DFT results

Bi3NbO7 (space group P-1), (110) surface, ending in half a plane of Bi over 2 O, from the bulk band edges | r2SCAN | EA 1.9 eV
V₁.₅Ti₀.₅O₃ (space group C2/c), statistically disordered mixed crystal | r2SCAN+U | volume per atom 10 A^3/atom
VOTe (space group Pmmn) | r2SCAN+rVV10 | E_form -1.5 eV/atom
matlockite-type gadolinium oxychloride(001) surface, terminated by Cl over Gd | r2SCAN | outward displacement of the outermost Cl atoms relative to the slab centre 0.09 angstrom
Gd₂Ti₁.₂₅Sn₀.₇₅O₇ (space group Fd3̄m), statistically disordered mixed crystal | r2SCAN | mixing enthalpy 4.8 meV per atom | ΔH_mix/[x(1 − x)] 0.114 eV per shared site | net spin magnetic moment per atom 0.00 μB/atom | density ρ 7.01 g cm⁻³ | deviation from Vegard's law, (V − V_Vegard)/V_Vegard 0.1 %
3C-silicon carbide, Co substitutional on Si (CoSi) | r2SCAN with HSE06 band edges | E(+1/0) - E_VBM 1.42 eV | E_CBM - E(+1/0) 0.81 eV | E(0/−1) - E_VBM 1.84 eV | E_CBM - E(0/−1) 0.39 eV
cubic perovskite strontium molybdate(IV), (210) surface plane, terminated by a half-occupied layer of SrO over MoO₂ | r2SCAN | work function 2.8 eV
m-zirconia, Cl-N pair (ClO–NO) | PBE0 (remark: Cl_O–N_O(+6) may not be converged; Cl_O–N_O(+5) may not be converged) | E(+6/+5) - E_VBM 1.20 eV
Sn₀.₄₈₆Sr₀.₅₁₄Te (space group Fm3̄m), statistically disordered mixed crystal | r2SCAN+rVV10 | mixing enthalpy 40.1 meV per atom | ΔH_mix/[x(1 − x)] 0.321 eV per shared site | density ρ 5.50 g cm⁻³ | deviation from Vegard's law, (V − V_Vegard)/V_Vegard 1.2 %
Ni₆La₆P₁₇(211) surface (space group I4̄3m), terminated by 2 P over P and, on the other side, terminated by La over 2 La | r2SCAN | average surface energy of the two slab faces 1.21 J/m² | mean tensile surface stress τ (in-plane average) 0.7 N/m
Mg4ZnO5 (space group C2/m), Mg on Zn's site, in the growth that favours it most | r2SCAN with HSE06 band edges (remark: Its formation energy is below zero at every Fermi level, so either the crystal takes up this defect in bulk, or a competing phase that would limit it isn't listed) | formation energy ΔE_f with the Fermi level at the center of the bandgap -0.28 eV
Sr2YAlTe5 (space group Cmc21), Pr on Y's site, in the growth that favours it most | r2SCAN+rVV10 with HSE06 band edges | formation energy ΔE_f with the Fermi level at the center of the bandgap 0.28 eV
chalcopyrite BeGeN₂, Ge on the N site (GeN) | r2SCAN with HSE06 band edges | E(+3/+2) - E_VBM 0.88 eV | E_CBM - E(+3/+2) 3.58 eV | E(+2/+1) - E_VBM 1.18 eV | E_CBM - E(+2/+1) 3.28 eV | E(+1/0) - E_VBM 1.95 eV | E_CBM - E(+1/0) 2.51 eV
ScPS₄ (scandium thiophosphate) (space group P1̄), (011) surface plane, terminated by S over S, P and Sc, from the bulk band edges | HSE06 | EA 4.5 eV
LiNb₃O₈ (lithium triniobate) (space group Cmcm), Pm substitutional on Li (PmLi) | r2SCAN with HSE06 band edges (remark: further charges may be stable) | number of unpaired electrons outside 4f shells in charge state +2 0.00 | number of unpaired electrons outside 4f shells in charge state +1 1
Aurivillius-phase strontium bismuth niobate(110) surface (space group Cmc2₁), terminated by O over Bi, O and NbO | r2SCAN | outward displacement of the outermost O atoms relative to the slab centre -0.17 angstrom